First-principles data

With rVV10, we obtain for NbS5TeW2 [Cm] a density of states within about 0.2 eV of the Fermi energy of 0.383 states/eV per atom.

With r2SCAN+rVV10, we obtain for the (001) surface of Ta2Cr [I4/mmm] (19.3 Å film) a specific surface energy of 3.0 J m⁻².